hexagonal AsNi6P3Sc [P-6m2, No. 187], +1.2% [0001] uniaxial strain
functional: DFT (PBE)
volume: 12.6 Å³/atom

tetragonal LaO4RbTi [I4mm, No. 107]
functional: r2SCAN meta-GGA
volume: 16.5 Å³/atom

orthorhombic Cl6CsRbSr2 [Amm2, No. 38], (001) in-plane biaxial strain of +0.5%
functional: PET-OMAD-S+D3(BJ) (machine-learned potential)
volume: 30.4 Å³/atom

cubic LiRuZn2 [Fm-3m, No. 225]
functional: DFT (PBE)
volume: 13.7 Å³/atom